First-principles data

Ba4IrAg [C2/c], 193Ir Mössbauer spectrum by r2SCAN meta-GGA → isomer shift against Ir metal (Ir) 2.93 mm/s
Ca2MnIrO6 [C2/m], 193Ir Mössbauer spectrum by r2SCAN meta-GGA → isomer shift against Ir metal (Ir) -0.72 mm/s
AcF7Ir [P2_1], 193Ir Mössbauer spectrum by r2SCAN meta-GGA → isomer shift against Ir metal (Ir) -1.78 mm/s
Ir2MoSi [P4/mmm], 193Ir Mössbauer spectrum by r2SCAN meta-GGA → isomer shift against Ir metal (Ir) 0.13 mm/s
Co2Ir2Rh [Cmmm], 193Ir Mössbauer spectrum by r2SCAN meta-GGA → isomer shift against Ir metal (Ir) 0.36 mm/s
Ga2IrLa8 [C2/m], 193Ir Mössbauer spectrum by r2SCAN meta-GGA → isomer shift against Ir metal (Ir) 2.61 mm/s
In7Ir2Zr [I4/mmm], 193Ir Mössbauer spectrum by r2SCAN meta-GGA → isomer shift against Ir metal (Ir) -0.21 mm/s
CuIrF6 [C2/c], 193Ir Mössbauer spectrum by r2SCAN meta-GGA → isomer shift against Ir metal (Ir) -1.77 mm/s
Cr3Hf2Ir [P6_3/mmc], 193Ir Mössbauer spectrum by r2SCAN meta-GGA → isomer shift against Ir metal (Ir) 1.78 mm/s
Ba6IrO2 [C2/m], 193Ir Mössbauer spectrum by r2SCAN+rVV10 → isomer shift against Ir metal (Ir) 3.13 mm/s
CrIr2Ni5 [Pbam], 193Ir Mössbauer spectrum by r2SCAN meta-GGA → isomer shift against Ir metal (Ir) 1.19 mm/s
FeGa4IrY2 [Amm2], 193Ir Mössbauer spectrum by r2SCAN meta-GGA → isomer shift against Ir metal (Ir) 0.20 mm/s
CoNiIr [C2/m], 193Ir Mössbauer spectrum by r2SCAN meta-GGA → isomer shift against Ir metal (Ir) 0.74 mm/s
GaIr2LaSi [I4mm], 193Ir Mössbauer spectrum by r2SCAN meta-GGA → isomer shift against Ir metal (Ir) -0.15 mm/s
IrNb14Pd [Cmmm], 193Ir Mössbauer spectrum by r2SCAN meta-GGA → isomer shift against Ir metal (Ir) 1.75 mm/s
CuFeGa2Ir4 [P4/mmm], 193Ir Mössbauer spectrum by r2SCAN meta-GGA → isomer shift against Ir metal (Ir) -0.97 mm/s